## tetragonal Mo₄InO₆ in P4/mbm, tetragonal
HSE06 results
calculated band gap: 0.00 eV

## rhombohedral Al₂C₃N₆ in R3̄c, rhombohedral
DD-RSH-CAM results
calculated band gap: 5.54 eV

## orthorhombic In₂ZnGeN₄ in Pmn2₁, orthorhombic
HSE06 results
calculated band gap: 1.70 eV

## tetragonal Ra₄OF₆ in P4₂/nmc, tetragonal
TASK results
calculated band gap: 5.47 eV